DFT results

We ran r2SCAN + T-matrix and Boltzmann transport on Au on Al's site in wurtzite AlN (P63mc) (charge +1, 3 unpaired electrons, no free-carrier scattering, 1e20 defects/cm³, averaged over directions) (remark: this method missed its lab check on dopants that give free carriers; the defect's scattering is probably a little low; leaves out scattering by the defect's spin or reorientation) and found that its LTC at 300 K with the defect modelled solely by changes in interatomic force constants is 178 W m⁻¹ K⁻¹. When Cr at an interstitial site (Cr_i) in cubic BAs (neutral, 1e20 defects/cm³) is calculated with r2SCAN + T-matrix and Boltzmann transport (remark: this method missed its lab check), the κph at 300 K for a 20 nm phonon-boundary scattering length is 15.0 W m⁻¹ K⁻¹, the κph at 300 K for a 100 nm phonon-boundary scattering length is 32.3 W m⁻¹ K⁻¹ and the κph at 300 K for a 1000 nm phonon-boundary scattering length is 58.1 W m⁻¹ K⁻¹. We ran PBEsol (partly with r2SCAN force constants) + T-matrix and Boltzmann transport on interstitial P in MgO (Fm-3m) (charge +3, no free-carrier scattering, 1e20 defects/cm³) (remark: the same calculation in r2SCAN missed its lab check on dopants that give free carriers; the defect's scattering is probably a little low) and found that its κph at 300 K for a 20 nm phonon-boundary scattering length is 12.8 W m⁻¹ K⁻¹, its κph at 300 K for a 100 nm phonon-boundary scattering length is 17.8 W m⁻¹ K⁻¹ and its κph at 300 K for a 1000 nm phonon-boundary scattering length is 23.0 W m⁻¹ K⁻¹. We ran r2SCAN + T-matrix and Boltzmann transport on P on N's site in β-Si3N4 (P63/m) (6h N site, neutral, P relaxed off the site, averaged over directions) (remark: this method missed its lab check; may not be converged in the phonon mesh; this method makes the pure crystal's conductivity far too high) and found that its κL at 300 K with 1 × 10¹⁷ defects/cm³ is 205 W m⁻¹ K⁻¹, its lattice component of the thermal conductivity at 300 K with 1 × 10¹⁸ defects per cm³ is 201 W m⁻¹ K⁻¹, its κL at 300 K with 1 × 10¹⁹ defects/cm³ is 177 W m⁻¹ K⁻¹, its phonon thermal conductivity at 300 K and a defect density of 1 × 10²⁰ cm⁻³ is 104 W m⁻¹ K⁻¹ and its phonon thermal conductivity at 300 K and a defect density of 1 × 10²¹ cm⁻³ is 43.9 W m⁻¹ K⁻¹.